Q: What does harmonic transition-state theory on rev-vdW-DF2 give for the reaction H2O2* → OOH* + H* on Ir(111) precovered with 1.9 (MeCp) per nm² (1.61 nm² cell) (remark: this method missed its lab check on clean surfaces' barriers; any barrier to entering the layer is left out)?
A: The log10 of the reactive sticking coefficient at 300 °C, neglecting site blocking by the layer is -0.2.

Q: What does harmonic transition-state theory on rev-vdW-DF2 give for the reaction RhCl(PF3)2* → Rh(PF3)2* + Cl* on Rh(211) precovered with 5.6 Al per nm² (1.78 nm² cell) (remark: this method missed its lab check on clean surfaces' barriers; may be too fast, as any rise to the separated fragments isn't counted)?
A: The reactive sticking coefficient at 300 °C (log10) is 0.0.

Q: What does harmonic transition-state theory on optB88-vdW//rev-vdW-DF2 give for the surface reaction CH$_3$CH(CH$_3$)OH_ads → CH$_3$CH(CH$_3$)O_ads + H_ads on Mo(110) with 10.7 × 10¹⁴ cm⁻² of preadsorbed F (1.12 nm² of surface per periodic cell) (remark: the same calculation in rev-vdW-DF2 missed its lab check on clean surfaces' barriers; the layer has a lower arrangement that the search missed; the barrier may be too high, as the path starts above the reactants' lowest state; any barrier to entering the layer is left out; may be too fast, as any rise to the separated fragments isn't counted)?
A: The log10 of the reactive sticking coefficient at 300 °C, neglecting site blocking by the layer is 0.0.

Task: estimate the harmonic transition-state theory on optB88-vdW//rev-vdW-DF2 result for the reaction HCHO* → HCO* + H* on Ru(0001) precovered with 5.9 C2H5 per nm² (1.02 nm² cell) (remark: the same calculation in rev-vdW-DF2 missed its lab check on clean surfaces' barriers; any barrier to entering the layer is left out).
Answer: log10 of the reactive sticking coefficient at 300 °C, neglecting site blocking by the layer 0.0